crystal  space group  theory  result
Ba₃CaLa₂Te₆  No. 12  r2SCAN+rVV10  mean atoms-in-molecules (AIM) charge on Ba 1.31 e; mean atoms-in-molecules (AIM) charge on Ca 1.46 e; mean atoms-in-molecules (AIM) charge on La 1.64 e; mean atoms-in-molecules (AIM) charge on Te -1.44 e
Ba2NiGe3  Fmmm  DFT (r2SCAN)  mean atoms-in-molecules (AIM) charge on Ba 1.24 e; mean atoms-in-molecules (AIM) charge on Ni -0.45 e; mean atoms-in-molecules (AIM) charge on Ge -0.68 e
Ti₅Ru₄Zn  No. 123  DFT (r2SCAN)  mean atoms-in-molecules (AIM) charge on Ti 1.40 e; mean atoms-in-molecules (AIM) charge on Ru -1.50 e; mean atoms-in-molecules (AIM) charge on Zn -0.99 e
Cs₂CuScBr₆  No. 225  r2SCAN+rVV10  mean atoms-in-molecules (AIM) charge on Cs 0.85 e; mean atoms-in-molecules (AIM) charge on Cu 0.65 e; mean atoms-in-molecules (AIM) charge on Sc 1.90 e; mean atoms-in-molecules (AIM) charge on Br -0.71 e